## the gas-phase reaction BHI2 → BHI + I
PBE0-D3(BJ) results
B-I distance to the leaving ligand in the reactant: 2.101 Å
total Wiberg-Mayer bond order to the leaving ligand: 1.34
relaxed force constant of the bond that breaks: 238 N/m
Bader charge on the leaving ligand in the reactant: -0.27 e
electronic dissociation energy to unrelaxed fragments: 378 kJ/mol